DFT results

[transition-state theory on ωB97M-V//r²SCAN+rVV10] low-cristobalite SiO₂(101) carrying 4.9 surface-bound OCH₃ species per nm², reaction SiMe3(NMe2) → SiMe3* + NMe2* (opening one of the surface's Si-O bonds; SiMe3(NMe2) = (dimethylamino)trimethylsilane), 1.63 nm² surface unit cell, gas-phase pressure of 10 Pa (remark: r2SCAN+rVV10 missed its lab check on sticking probabilities; a lower path may exist; a lower, reacted state exists; the product can fall back, so it assumes a further step that takes 1 s; with estimated vibrations): lg(r_net / s⁻¹) per site, competing pathways excluded, T = 150 °C = -38.4, lg(r_net / s⁻¹) per site, competing pathways excluded, T = 250 °C = -34.5, lg(r_net / s⁻¹) per site, competing pathways excluded, T = 350 °C = -31.8, lg(r_net / s⁻¹) per site, competing pathways excluded, T = 450 °C = -29.8